{"compound": "double perovskite Sr2NiUO6", "method": "Boltzmann equation in the hybrid HSE06", "remark": "without scattering by spins", "lattice thermal conductivity anisotropy ratio κ_max/κ_min at room temperature (BTE, HSE06)": 1.12, "LTC in the most thermally resistive direction at room temperature from the phonon Boltzmann equation at the HSE06 level [W m-1 K-1]": 2.89, "average lattice thermal conductivity at room temperature (HSE06) [W m-1 K-1]": 3.05}
{"compound": "orthorhombic calcium metaplumbate", "method": "PBE0", "magnetization M [μ_B/atom]": 0.00}